Simulation summary

| compound | space group | system | functional | remark | result |
|---|---|---|---|---|---|
| Ba5Zn4Ga | P4/mmm | (110) surface, 11.3 Å film | r2SCAN meta-GGA | - | DOS within ~0.2 eV of EF 0.832 states/eV per atom |
| Cd2 Se1 Te2 Zn1 | No. 8 | Br at the Se position, 1 in 6 | DFT (PBEsol) | doubtful | substitution energy E_sub 0.82 eV |
| LaFAt2 | R3m | S substituting for At (site 1 of 2), 1 in 14 | rVV10 | - | theoretical largest energy gap near the Fermi level 2.014 eV; theoretical energy gap between occupied and unoccupied states 0.000 eV |
| Hf4ZrSc3Al12 | P1 | - | r2SCAN meta-GGA | - | average distance from Sc to its 13 nearest neighbors 3.105 Å |